An ordered monolayer of the phosphonic acid C6H2F5O3P (R-PO(OH)2 → RPO3H* + H*, R = pentafluorophenyl, H* on a surface anion) on adsorbate-free α-Al₂O₃(0001) (1-molecule cell, 2.56 molecules/nm²) was studied in rev-vdW-DF2 (remark: this kind of calculation missed its lab check; protons moved, so the layer isn't quite the equation's product; includes a rearrangement of the surface), where its film thickness from the topmost atom of the uncoated substrate to the topmost atom of the monolayer, ignoring hydrogen equals 8.7 angstrom.
An ordered monolayer of the phosphonic acid C18H39O3P (R-PO(OH)2 → RPO3H* + ½ H2, R = octadecyl) on unmodified iridium (111) (1-molecule cell, 3.93 molecules/nm²) was studied in rev-vdW-DF2 (remark: this kind of calculation missed its lab check), where its film thickness from the topmost atom of the uncoated substrate to the topmost atom of the monolayer, ignoring hydrogen equals 18.9 angstrom.
Within rev-vdW-DF2, an ordered monolayer of the alcohol C8H18O (R-OH → RO* + H*, R = octyl, H* on a surface anion) on bare GaN(10-10) (2.43 molecules per nm², 2 per cell) (remark: this kind of calculation missed its lab check) is found to have a film thickness from the topmost atom of the uncoated substrate to the topmost atom of the monolayer, ignoring hydrogen of 6.1 angstrom.
Within rev-vdW-DF2, an ordered monolayer of the phosphonic acid C4H11O3P (R-PO(OH)2 → RPO3H* + H*, R = butyl, H* on a surface anion) on pristine (001) facet of monoclinic-phase ZrO₂ (1-molecule cell, 3.73 molecules/nm²) (remark: this kind of calculation missed its lab check) is found to have a film thickness from the topmost atom of the uncoated substrate to the topmost atom of the monolayer, ignoring hydrogen of 5.7 angstrom.